Calculations on L12 AgAu3 (Pm-3m) with EAM (force field) yield an atomic volume of 16.8 A^3/atom.